DFT results

compound & space group & system & measured & theory & remark & result \\
\hline
Ni2PdSn & Fm-3m & on the lattice of Ni2CuSn & - & PW91 & - & density of states within about 0.2 eV of the Fermi energy 0.533 states/eV per atom; ⟨v$_F$⟩ 6.209 10⁵ m/s; highest spin moment of any atom 0.000 μB \\
Ta-W-Ru-Co compound TaWRu$_3$Co$_3$ & P4mm, tetragonal & (001)-plane biaxial strain: +1.5% & - & PBEsol+SOC & - & density of states within about 0.2 eV of the Fermi energy 0.936 states/eV per atom \\
nickel disilicide (NiSi$_2$) & Fm-3m, cubic & (001)-plane biaxial strain: -1% & - & BLYP & - & density of states within about 0.2 eV of the Fermi energy 0.318 states/eV per atom; ⟨v$_F$⟩ 7.315 10⁵ m/s; strain energy E$_s$ 0.709 meV atom⁻¹; mean in-plane stress σ$_∥$ (positive = tensile) -0.990 GPa \\
Ta2WC3 & P-3m1 & - & - & RPBE & - & density of states within about 0.2 eV of the Fermi energy 0.373 states/eV per atom \\
Ga$_2$NP & P-6m2, hexagonal & - & - & rVV10 & doubtful & density of states within about 0.2 eV of the Fermi energy 0.121 states/eV per atom \\
Ni3Ag3In2 & Pm & - & - & r²SCAN & - & density of states within about 0.2 eV of the Fermi energy 0.493 states/eV per atom \\
tungsten hafnium oxide (WHfO$_4$) & Cmmm, orthorhombic & (001)-plane biaxial strain: -1.2% & - & LAK & - & density of states within about 0.2 eV of the Fermi energy 0.759 states/eV per atom \\
TaAg3 & Pm-3m & +3% uniaxial strain along [111], other dimensions held & - & GGA-PBE & - & density of states within about 0.2 eV of the Fermi energy 1.920 states/eV per atom; uniaxial stress (tension positive) 4.790 GPa \\
ordered Si$_{0.5}$Ge$_{0.25}$Sn$_{0.25}$ & P-6m2, hexagonal & (0001)-plane biaxial strain: -1.2% & - & optB88-vdW & - & density of states within about 0.2 eV of the Fermi energy 0.126 states/eV per atom \\
Co4HfZrSi4 & Cmmm & -1.5% uniaxial strain along [010] & - & GGA-PBE & - & density of states within about 0.2 eV of the Fermi energy 0.578 states/eV per atom; strain energy E$_s$ 2.589 meV atom⁻¹; uniaxial stress (tension positive) -3.788 GPa \\
PbSi2C2Sn & Imm2 & at 3 GPa & - & LDA & - & density of states within about 0.2 eV of the Fermi energy 0.169 states/eV per atom \\
Mn2Co4GaGe & R-3m & - & - & GGA-PBEsol & - & density of states within about 0.2 eV of the Fermi energy 0.409 states/eV per atom; spin polarisation in the vicinity of the Fermi level 88.67 %; highest spin moment of any atom 2.723 μB \\
CsLaTiNbO$_6$ & F-43m, cubic & - & - & GGA-PBEsol & - & density of states within about 0.2 eV of the Fermi energy 0.224 states/eV per atom \\
indium niobium oxide (InNbO$_2$) & R-3m, rhombohedral & - & - & GGA-PBEsol & - & density of states within about 0.2 eV of the Fermi energy 0.490 states/eV per atom; ⟨v$_F$⟩ 5.119 10⁵ m/s \\
elemental selenium (Se) & Pmma, orthorhombic & (010)-plane biaxial strain: +1.5% & - & GGA-PBE & - & density of states within about 0.2 eV of the Fermi energy 0.517 states/eV per atom \\
TiNiGeSi & Pm, monoclinic & - & - & TPSS & - & density of states within about 0.2 eV of the Fermi energy 0.586 states/eV per atom \\
PtNiGeSi & Pm, monoclinic & at p = 15 GPa & - & optB88-vdW & - & density of states within about 0.2 eV of the Fermi energy 0.336 states/eV per atom \\
V-Pd-Cu-Mg compound V$_3$PdCu$_3$Mg & P4mm, tetragonal & fixed V$_3$PdCu$_3$Zn cell & - & GGA-PBEsol & - & density of states within about 0.2 eV of the Fermi energy 0.585 states/eV per atom \\
ordered NbAs$_{0.5}$P$_{0.5}$ & Imm2, orthorhombic & ε_[100] = -0.5%, uniaxial & - & LDA & doubtful & density of states within about 0.2 eV of the Fermi energy 0.188 states/eV per atom \\
ScTiO3 & R-3c & - & - & GGA-PBEsol & - & density of states within about 0.2 eV of the Fermi energy 0.451 states/eV per atom; spin polarisation in the vicinity of the Fermi level 73.36 %; highest spin moment of any atom 0.703 μB \\
Fe-Co-Pt-Au compound Fe$_2$Co$_2$PtAu$_3$ & P4mm, tetragonal & - & - & GGA-PBE & - & density of states within about 0.2 eV of the Fermi energy 0.589 states/eV per atom; spin polarisation in the vicinity of the Fermi level -50.53 %; highest spin moment of any atom 3.025 μB \\
titanium niobium silicide (TiNbSi$_4$) & Amm2, orthorhombic & - & - & revTPSS & - & density of states within about 0.2 eV of the Fermi energy 0.405 states/eV per atom \\
WMo2ReSe8 & - & freestanding sheet & - & optB86b-vdW & - & density of states within about 0.2 eV of the Fermi energy 0.410 states/eV per atom \\
niobium chromium silicide (NbCr$_2$Si$_6$) & C222, orthorhombic & - & - & rev-vdW-DF2 & - & density of states within about 0.2 eV of the Fermi energy 0.453 states/eV per atom \\
B2 CoFe & Pm-3m & - & ordered moment = 3 μB (CuZn type, for Fe, ordered state) & r²SCAN & - & density of states within about 0.2 eV of the Fermi energy 0.378 states/eV per atom; ⟨v$_F$⟩ 6.242 10⁵ m/s; spin polarisation in the vicinity of the Fermi level -31.93 %; highest spin moment of any atom 2.981 μB \\
scandium iron antimonide (Sc$_6$FeSb$_2$) & P-62m, hexagonal & - & - & GGA-PBE & - & density of states within about 0.2 eV of the Fermi energy 0.971 states/eV per atom \\
TaNb3C4 & P-6m2 & - & - & optB86b-vdW & doubtful & density of states within about 0.2 eV of the Fermi energy 0.437 states/eV per atom \\
Co2Al3 & R-3m & - & - & GGA-PBEsol & - & density of states within about 0.2 eV of the Fermi energy 0.694 states/eV per atom; spin polarisation in the vicinity of the Fermi level -18.83 %; highest spin moment of any atom 0.573 μB; unscreened plasma energy averaged over polarisation directions 5.706 eV; bare in-plane plasma frequency ω$_p$,ab 5.138 eV; bare c-axis plasma frequency ω$_p$,c 6.701 eV \\
copper cadmium phosphide (Cu$_3$Cd$_3$P$_4$) & P-43m, cubic & fixed Cu$_3$Zn$_3$P$_4$ cell & - & GGA-PBE & - & density of states within about 0.2 eV of the Fermi energy 0.423 states/eV per atom \\
TaNb$_4$CN$_4$ & Amm2, orthorhombic & - & - & r²SCAN & - & density of states within about 0.2 eV of the Fermi energy 0.311 states/eV per atom \\
Fe2GaSb & P21 & -2.4% biaxial strain in the (001) plane & - & GGA-PBEsol & - & density of states within about 0.2 eV of the Fermi energy 0.880 states/eV per atom; spin polarisation in the vicinity of the Fermi level -60.58 %; highest spin moment of any atom 1.693 μB \\
Mg-Sc-Ga compound MgSc$_2$Ga$_2$ & P4/mbm, tetragonal & - & - & AM05 & - & density of states within about 0.2 eV of the Fermi energy 0.699 states/eV per atom \\